formula & system & method & remark & result \\
\hline
dried amorphous SiO$_{2}$ with 1.4 × 10¹⁴ free OH/cm² and strained, exposed surface Si & inhibitor layer of aniline (bound by aniline → C6H6N* + H*, opening a bond of the surface), 1.45 nm² cell & ωB97M-V//r²SCAN+rVV10 & r2SCAN+rVV10 missed its lab check on layers' densities and losses; one more molecule would fit; one patch of a glass that a learned potential made; sensitive to the site; the slab has a lower form & differential adsorption reaction energy per molecule, 0.7 → 1.4 molecules/nm² (negative = exothermic) -1.76 eV; differential adsorption reaction energy per molecule, 1.4 → 2.1 molecules/nm² (negative = exothermic) -1.09 eV \\
InGaZnO$_{4}$ in the amorphous state & O atom (bonded to 2 In and 1 Ga; 3.29 Å from the defect) at an O vacancy holding one H (charge +1; as H on metal; the missing O was bonded to 2 In and 1 Zn; nearest metals In at 2.0 Å, In at 2.2 Å, Zn at 2.6 Å, Ga at 3.4 Å and Ga at 3.6 Å) & HSE06 on r²SCAN geometries & such values missed their lab check; a learned potential made the glass; includes a lasting rearrangement of the glass & C_Q (e²qQ/h) of ¹⁷O 3.84 MHz \\